First-principles data

formula  symmetry  case  theory  remark  result
decomposition of adsorbed Hf(NH)Br₄ to adsorbed HfBr₄ and adsorbed NH on Hf/N-terminated HfN(100)  -  -  optB88-vdW//rev-vdW-DF2  the same calculation in rev-vdW-DF2 missed its lab check; the saddle has no imaginary mode on a rigid slab; the barrier may be too low, as DFT didn't follow the whole path  E_a from the adsorbed reactant 1.97 eV
near-interface N dangling bond with two Si back bonds for Si₃N₄ on polar-oriented GaN  -  2.7 Å into the amorphous Si3N4 from interface 1, the Ga face, (0001), of GaN against Si3N4  HISS  one site in one model; the carrier is trapped on other atoms nearby; the same calculation in HSE06 missed its lab check  E(+1/0) − E_V, with E_V of GaN 1.09 eV; E(0/-1) − E_V, with E_V of GaN 1.50 eV
amorphous In-Zn oxide (In:Zn = 2:1)  -  O atom (neighbours In at 2.11 Å (which has 5 O), In at 2.13 Å (5 O), In at 2.32 Å (5 O), In at 2.33 Å (6 O)), defect-free, quenched sample 3, 1 eV broadening, energy scale calibrated to ZnO's measured peak  LAK with a full core hole on r2SCAN geometries  not checked against measurements; a learned potential made the glass  O K-edge σ_abs at peak 1 of 2 1.28 Mb; σ_abs at O K-edge peak 2 of 2 0.42 Mb
indium zinc oxide (amorphous, 1 In per 2 Zn)  -  O atom (bonded to 1 In and 3 Zn; 3.77 Å from the defect) at interstitial H (charge -1; as a hydroxyl; nearest metals Zn at 2.5 Å, In at 2.8 Å, Zn at 2.9 Å, Zn at 3.1 Å and In at 3.1 Å)  r2SCAN meta-GGA  not checked against measurements; a learned potential made the glass; it may ionize in a larger cell; metals trap two of the electrons, and in HSE06 such forms are almost never as stable as charge +1; without the cell's charged background, about 0.2 eV higher per unit of positive charge; with the core hole its sign may differ  initial-state oxygen 1s core-electron binding energy minus its mean value in the film without defects 0.12 eV; initial-state O 1s core-level binding energy shift relative to the same atom in the defect-free structure 0.18 eV
Mo(CO)₆ on the (321) surface of molybdenum precovered with 10.8 oxygen atoms per nm²  -  1.67 nm² cell  RPBE//rev-vdW-DF2  the same calculation in rev-vdW-DF2 missed its lab check on clean surfaces; an adsorbed state may be short-lived  chemisorption or physisorption energy (negative if bound) 0.27 eV
amorphous multicomponent oxide with In, Ga and Zn cations in a mole ratio of 3:1:1  -  In atom (bonded to 6 O; 3.92 Å from the defect) at interstitial H (charge +1; as a hydroxyl; nearest metals Zn at 2.3 Å, In at 2.6 Å, In at 2.6 Å, In at 2.6 Å and In at 3.0 Å)  HSE06 on r2SCAN geometries  such values missed their lab check, which had only other elements; a learned potential made the glass; the structure isn't a minimum in HSE06; includes a lasting rearrangement of the glass  C_Q (e²qQ/h) of ¹¹⁵In -330 MHz
aqueous cleavage of the Si-O bond of Si(OSiH3)2(CH3)-OSiH3 (a cluster model of a low-k organosilicate) by water (helped by F⁻)  -  3 further explicit waters, etchant at 1 mol/L, associative path  ωB97M-V/C-PCM//B3LYP-D4  this method missed its lab check  log10 of the per-bond transition state theory rate in s⁻¹ at 25 °C in 1 M etchant -2.8
hexagonal TaB₂  P6/mmm, #191  lanthanum diffusing by the vacancy mechanism, on Ta's site, paired with a vacancy of Ta  PBEsol on r2SCAN geometries  not checked against measurements  solute–vacancy binding enthalpy at 0 K (positive when the pair is bound) -0.01 eV
α-cristobalite SiO₂(101) with a single-silanol density of 4.9 nm⁻²  -  band of the bend of OH bonded to Sn (mixed with the bend of OH bonded to Si; one mode per cell) at the reacting site after the step Sn-O-H* + HfCl4 → Sn-O-HfCl3* + HCl (earlier: SnCl4 binds at O-H and loses Cl as HCl, then H2O replaces the grafted group's Cl with OH, releasing HCl (three times)), 1.6 nm² cell  r2SCAN+rVV10  the product may have lower forms  relative contribution of the named vibration to the band 48 %
m-HfO₂  -  Ti_Hf-Y_Hf pair, in its lowest form at each charge  r2SCAN meta-GGA  the pair may not be bound; not checked against measurements  E(-/2-) - E_VBM 3.62 eV; dε(-1/-2)/dP, referenced to the VBM 24 meV/GPa; d[E_C − ε(-1/-2)]/dP -19 meV/GPa
FeSi-type RuSi  P2₁3, #198  point defect Kᵢ  DD-RSH-CAM  the guest may have taken a host atom's site; this charge state isn't settled  shortest K–Ru bond length, q = -1 2.49 Å
metal-ferroelectric-metal stack of (111)-oriented Pca2_1 ZrO₂ and V(111) electrodes at zero bias  -  6 cation planes thick, bcc V strained to fit the film, abrupt single-domain model, polarization counted from cubic fluorite, at the interface that the polarization points toward  r2SCAN+rVV10  not checked against measurements; an electrode reconstructed  film–electrode spacing, measured from the outermost cations to the first electrode plane 2.31 Å; buckling Δz of the first electrode plane 0.37 Å; Bader charge per unit area of the electrode half nearer the interface 1.51 e/nm²; mean Bader charge on the outermost oxygen atoms of the film -1.37 e; z(outermost O) − z(outermost cations) in the film (z pointing outward) 1.08 Å
cubic AuAl₂  Fm3̄m, #225  copper diffusing by the vacancy mechanism, on Al's site, paired with a vacancy of Al, rich limits set by the pure elements or spontaneous vacancies, ignoring other compounds  RPBE on r2SCAN geometries  the same calculation in r2SCAN missed its lab check; an upper bound; diffusion in real samples may be far faster  E_a for diffusion, equilibrium c_v, Au-rich 1.69 eV; E_a for diffusion, equilibrium c_v, Al-rich 2.32 eV
O vacancy near the interface of SiO₂ on strain-relaxed Si₀.₇₅Ge₀.₂₅(001)  -  3.1 Å into the amorphous SiO2 from interface 1, at a site bonded to 2 Si, Fermi level at the VBM of Si0.75Ge0.25, against O2 molecules  HSE06 hybrid DFT  one site in one model; not checked against measurements  defect formation energy in charge state +1 7.99 eV; defect formation energy in charge state 0 5.58 eV
Si₃₀B₈O₇₂ model of borosilicate glass with four B for every 15 Si  -  reaction B-O + HCl → B-Cl + H-O of one molecule with one B-O bond, at one 1.37 Å bond picked for a low product, with the attacked B bonded to 3 O, and the leaving O to 2 B at an angle of 130° to the bond  r2SCAN+rVV10  the glass is a bond-switching model  zero-point correction ΔE_ZPE for the intact molecule adjacent to the bond before reaction (vs. isolated molecule and pristine glass) 0.03 eV; transition-state ΔZPE with respect to the free molecule and the bare glass -0.01 eV; zero-point energy correction to the reaction energy (relative to the free gas and the empty glass) 0.14 eV
ZrCl4 adsorbed on fluorinated wurtzite ZnO(0001), with 5.6 bridging F per nm²  -  coverage 0.92 per nm², reacted: split into ZrFCl3 (with F from the surface, on F and Zn) and Cl (on Zn), 1 Zr-Cl bond opened  ωB97M-V//r2SCAN+rVV10  not checked against measurements; the slab has an unscreened polarization field; other products may be lower  reactive adsorption energy relative to the gas-phase molecule (negative = exothermic) -3.13 eV